{"formula": "BiSbSe3", "sg": "R3m", "case": "neutral Sb-on-Se antisite (next to 3 Sb), under -0.5% of biaxial strain in the (0001) plane, 35-atom cell, from the pure elements", "xc": "PBE+D3(BJ)", "formation energy [eV]": 0.98}